crystal, symmetry, case, experiment, method, remark, computed band gap [eV]
Ti2SiAsTe2, P-4m2, "sheet, 2 layers", -, HSE06+D3(BJ), -, 0.0
FeZrSb(11-20) surface, P6₃mc, 8.6 Å film, -, hybrid DFT (HSE06), -, 0.0
Ag₂LaSrGe₂(11-20) surface, P-3m1, 4.5 Å film, -, DFT (PBEsol), -, 0.0
MoAl₂O₆, P4₂/mnm, -, -, GW (G0W0 from r²SCAN), -, 2.4
La3IrSn3Ge2, P-62m, "(10-10) surface, 13.2 Å film", -, mBEEF, -, 0.0
SbIn₃S₆, P2₁/m, -, -, hybrid DFT (HSE06), "doubtful: the step to a band edge, which was taken from another method's bands, may not hold here", 2.2
TiTa, Cmmm, "(100) surface, 4.6 Å film", -, hybrid DFT (HSE06), -, 0.0
Ba₂SiO₄, P2₁/m, -, -, LAK, -, 4.9
PbCa₄Te₅, I4/mmm, -, -, DFT (r2SCAN), -, 1.6
Mn3B4, C2/m, -, "Mn3B4 (Immm): band gap 0 eV (metallic, no gap)", hybrid DFT (HSE06), -, 0.0
In₃Sr₂Ba, -, "(101)-cut slab, about 8 Å thick ({310} on the underlying cubic axes), with Al for the outermost In", -, HSE12s, -, 0.0
MoCrAs₂(010) surface, Pmc2₁, 6.2 Å film, -, PBEsol+DMFT, -, 0.0